We ran B3LYP-D4/C-PCM on the first intermediate formed when aqueous H3PO4 cleaves the Si-N bond of the silicon nitride model cluster SiF3-NHSiH3 (2 further explicit waters, etchant at 1 mol/L, associative path; at this point: adduct) and found that its Si-N distance (bond to the leaving group) is 1.703 Å, its Si-O distance (new bond) is 1.846 Å and its angle between the new bond and the bond to the leaving group is 88 degrees.
When the first transition state for cleavage of the Si-N bond in the silicon nitride cluster model Si(NH2)(OH)2-N(SiH3)2 by aqueous H2F3⁻ (3 further explicit waters, etchant at 1 mol/L, associative path; at this point: Si-F forms) is calculated with B3LYP-D4/C-PCM, the Si-N distance (bond to the leaving group) is 1.719 Å, the magnitude of the imaginary frequency is 138 cm-1, the Si-F distance (forming bond) is 2.227 Å and the angle between the forming bond and the bond to the leaving group is 80 degrees.
When the second TS in the cleavage of the Si-N bond of Si(NH2)(OH)2-N(SiH3)2 by HF with HCl in water (cluster model of Si₃N₄) (3 further explicit waters, etchant at 1 mol/L, its parts already together, associative path; at this point: H transfer) is calculated with B3LYP-D4/C-PCM, the Si-N distance (bond to the leaving group) is 1.821 Å and the magnitude of the imaginary frequency is 1023 cm-1.
When the first intermediate of water attack on the Si-N bond of SiF3-NHSiF3, a silicon nitride cluster model, in aqueous solution (3 further explicit waters, in pure water, associative path; at this point: adduct) is calculated with B3LYP-D4/C-PCM, the Si-N distance (bond to the leaving group) is 1.734 Å, the Si-O distance (new bond) is 1.714 Å and the angle between the new bond and the bond to the leaving group is 123 degrees.
We ran B3LYP-D4/C-PCM on the silicon nitride cluster model SiF3-NHSiH3 in the second intermediate state of its Si–N bond-breaking reaction with aqueous OH⁻ (6 further explicit waters, etchant at 1 mol/L, associative path; at this point: adduct) and found that its Si-N distance (bond to the leaving group) is 1.822 Å.
When the silicon nitride cluster model Si(OH)3-NHSiH3 in the second intermediate state of its Si–N bond-breaking reaction with aqueous HF2⁻ (1 further explicit water, etchant at 1 mol/L, associative path; at this point: adduct) is calculated with B3LYP-D4/C-PCM, the Si-N distance (bond to the leaving group) is 2.012 Å, the Si-F distance (new bond) is 1.706 Å and the angle between the new bond and the bond to the leaving group is 176 degrees.
When the fifth transition state in the aqueous cleavage of the Si-N bond of Si(NH2)2(OH)-NHSiH3 (a cluster model of silicon nitride) by H3PO4 (3 further explicit waters, etchant at 1 mol/L, associative path; at this point: Si-N breaks) is calculated with B3LYP-D4/C-PCM, the Si-N distance (bond to the leaving group) is 3.080 Å and the magnitude of the imaginary frequency is 57 cm-1.
When the first transition state in the aqueous cleavage of the Si-N bond of SiF2-NH in the ring SiF2NH(SiH2NH)3 (a cluster model of silicon nitride) by F⁻ (3 further explicit waters, etchant at 1 mol/L, associative path; at this point: Si-O forms and H transfer) is calculated with B3LYP-D4/C-PCM, the Si-N distance (bond to the leaving group) is 1.706 Å, the magnitude of the imaginary frequency is 128 cm-1, the Si-O distance (forming bond) is 2.338 Å and the angle between the forming bond and the bond to the leaving group is 82 degrees.